Computed values

SrPtGa (Pnma) was studied in r²SCAN, where its average volume per atom equals 22 Å3/atom.
Within r2SCAN+rVV10, Rb2HfSe3 (C2/m) is found to have an average volume per atom of 36 Å3/atom.
Within r²SCAN, LiMgPt2Sb2 (lithium magnesium platinum antimonide) (#160) is found to have an average volume per atom of 20 Å3/atom.
Y2Ge3 (yttrium germanide) (#71) was studied in r²SCAN, where its average volume per atom equals 22 Å3/atom.